Computed values

Crystal & Case & Method & Remark & Lower limit of log_10[R_uptake(Ru(0001))/R_uptake(SiOCH)] at 150 °C & Lower limit of log_10[R_uptake(Ru(0001))/R_uptake(SiOCH)] at 250 °C & Lower limit of log_10[R_uptake(Ru(0001))/R_uptake(SiOCH)] at 350 °C & Upper limit of log10 of the uptake rate on Ru(0001) over that on SiOCH at 150 °C & Upper limit of log10 of the uptake rate on Ru(0001) over that on SiOCH at 250 °C & Upper limit of log10 of the uptake rate on Ru(0001) over that on SiOCH at 350 °C \\
\hline
bare Ru(0001) versus methylated amorphous SiO2 (a model of SiOCH), with 2.8 Si-CH3 and 1.4 OH per nm² & initial uptake of (1-ethyl-1,4-cyclohexadiene)(ethylbenzene)ruthenium after the inhibitor acetic acid (100 Pa; a full layer wherever it stays), precursor at 10 Pa & transition-state theory on r2SCAN+rVV10 (no better than guessing on published processes) & this method missed its lab check on sticking probabilities; first steps on ideal surfaces, not a film's selectivity; one patch of a glass that a learned potential made; the limits are for a further step that takes 1 s or no time; the slab may have a lower form; this approach missed its lab check on selectivity; uptake on Ru(0001) is rough; uptake on SiOCH may be too low & -17.6 & -13.8 & -11.2 & -14.9 & -9.0 & -5.0 \\